With rev-vdW-DF2, we obtain for one Ir atom filling a single Nb vacancy 3.3 Å beneath the Si-terminated (10-12) facet of NbSi2 a height of Ir above the clean surface's top atoms of -3.46 Å, a displacement of Ir from the lattice site of 0.20 Å, a distance from Ir to the nearest Si of 2.50 Å, a Bader charge of Ir of -1.23 e and a largest displacement of a host atom of 0.29 Å.